Simulation summary

YSnF7 (#14), antisite Sn on the Y sublattice | hybrid DFT (HSE06) | E(0/1+) - E_VBM: 4.95 eV | donor ionization energy (0/1+): 2.72 eV | acceptor ionization energy (1-/0): 5.04 eV | E_CBM - E(1-/0): 2.63 eV
SrBi6O4(PO4)4 (#2), N substitutional on O, lattice site 2i, frac. coords [0.32, 0.91, 0.9] | r²SCAN with HSE06 band edges (remark: further charges may be stable) | E(1-/3+) - E_VBM: 1.62 eV | E_CBM - E(1-/3+): 3.31 eV